First-principles data

1. YLF (LiYF4): vdW-DF-cx calculated minimum direct energy gap 8.181 eV [measured: band gap = 10.48 eV]
2. Sr4PdZn3 (Pmm2): HSE06 electronic DOS in a window of about ±0.4 eV centered on the Fermi energy 0.581 states/eV per atom
3. Y4BiAs2Se (No. 10), V_As (q = 0) defect (site 1 of 2), calculated in a cell of 32 atoms: PBEsol electronic DOS in a window of about ±0.4 eV centered on the Fermi energy 0.331 states/eV per atom
4. K2CdSbH (No. 11), (100)-oriented surface, slab thickness = 14.1 Å: AM05 (remark: doubtful: it includes the strain energy of another functional's geometry) surface formation energy 0.17 J m⁻²